Computed values

MgAgInSi (Cm) by r²SCAN -> atomic volume 20.7 A^3/atom